DFT results

RuO2 (P42/mnm)
functional: GGA-PBEsol
DOS within ~0.4 eV of E_F: 0.680 states/eV per atom

FePtNi2N (P4/mmm, tetragonal)
functional: rev-vdW-DF2+SOC
remark: not the ground state
DOS within ~0.4 eV of E_F: 1.050 states/eV per atom
largest local spin magnetic moment μ_spin: 2.525 μ_B
magnitude of the largest atomic orbital magnetic moment: 0.090 μ_B

Sn2S2SeTe (P1)
functional: optB88-vdW
DOS within ~0.4 eV of E_F: 0.236 states/eV per atom

In2AlBSb4 (P-42m, tetragonal)
functional: GGA-PBEsol
DOS within ~0.4 eV of E_F: 0.099 states/eV per atom
VRH shear modulus G: 26.89 GPa
Hill-averaged Young's modulus: 69.34 GPa
stiffness matrix element C11: 80.54 GPa
stiffness matrix element C12: 42.50 GPa
stiffness matrix element C13: 42.02 GPa

Hf2ZrTa3Ti6 (Cmmm, orthorhombic), in the unit cell of Hf2ZrTa3Mn6
functional: optB88-vdW
DOS within ~0.4 eV of E_F: 1.374 states/eV per atom

CVMo (P2/m, monoclinic)
functional: r²SCAN
DOS within ~0.4 eV of E_F: 0.496 states/eV per atom
maximum phonon frequency at Γ (simulation cell): 736.7 cm⁻¹
ΔE_mix vs. P-3m1 CV2 and P-3m1 CMo2: -23.50 meV/atom

CMo2 (P-3m1)
functional: optB86b-vdW
DOS within ~0.4 eV of E_F: 0.523 states/eV per atom

ScAgSn (Imm2), on the lattice of ScAgGa
functional: r²SCAN
DOS within ~0.4 eV of E_F: 0.499 states/eV per atom
maximum phonon frequency at Γ (simulation cell): 269.8 cm⁻¹